{"compound": "HfZrSe4", "space_group": "I-4m2", "system": "neutral Hf vacancy, 30-atom cell, from the pure elements", "method": "WC", "remark": "doubtful: it includes the strain energy of another functional's geometry", "defect formation energy [eV]": 6.1}
{"compound": "In4Ga2Se5S", "system": "neutral Se vacancy defect (site 4 of 5) in a sheet, vs. pure elements, 36 atoms/cell", "method": "DFT-PBE", "remark": "doubtful: it includes the strain energy of another functional's geometry", "defect formation energy [eV]": 1.8}
{"compound": "Ga2Al2N3P", "space_group": "P3m1", "system": "neutral P antisite on the N site (site 2 of 3), vs. pure elements, 32 atoms/cell", "method": "MACE-MPA-0 (machine-learned potential)", "defect formation energy [eV]": 2.5}
{"compound": "K2GeAs2", "space_group": "Ibam", "system": "neutral As vacancy defect, vs. pure elements, 30 atoms/cell", "method": "PBE+D3(BJ)", "remark": "doubtful: it includes the strain energy of another functional's geometry", "defect formation energy [eV]": 1.4}